Formula  Symmetry  Theory  Calculated direct–fundamental quasiparticle gap difference (G₀W₀, electron–hole interaction neglected) [eV]
pyrite-type tin(IV) oxide  -  G₀W₀@r2SCAN  0.11
wurtzite magnesium selenide  P63mc  G₀W₀@r2SCAN  0.00
sodium tellurate(IV)  P21/c  G₀W₀@r2SCAN  0.06
brownmillerite barium indium oxide  -  G₀W₀@r2SCAN  0.00
LiTl3Mo2O8  P63mc  G₀W₀@r2SCAN  0.09
rock-salt CaO  Fm-3m  G₀W₀@r2SCAN  0.44
LiSi2N3  Cmc21  G₀W₀@r2SCAN  0.44
lutetium carbodiimide  R32  G₀W₀@r2SCAN  0.04